{"compound": "Al vacancy in the near-interface region of Si3N4 on polar-face Al0.25Ga0.75N", "system": "interface 2: N-polar Al0.25Ga0.75N(000-1) against Si3N4, site 3.9 Å into Al0.25Ga0.75N with 4 N neighbours", "method": "HISS", "remark": "one site in one model; shallow levels aren't counted; a nearby site is lower; a lower state of another sort isn't counted; the defect moves or rebonds away from this site", "stable charge with the Fermi level at the VBM of Al0.25Ga0.75N [e]": 3, "stable charge with the Fermi level at the CBM of Al0.25Ga0.75N [e]": -3}
{"compound": "V_N + 2F defect close to the interface of SiO2 on the polar faces of Al0.25Ga0.75N", "system": "in Al0.25Ga0.75N, 1.3 Å from the metal-polar Al0.25Ga0.75N(0001)/SiO2 interface (no. 1)", "method": "HISS", "remark": "one site in one model; shallow levels aren't counted; includes a wider rearrangement of the stack; the defect moves or rebonds away from this site; its depth differs with its charge", "stable charge with the Fermi level at the VBM of Al0.25Ga0.75N [e]": 1, "stable charge with the Fermi level at the CBM of Al0.25Ga0.75N [e]": -2}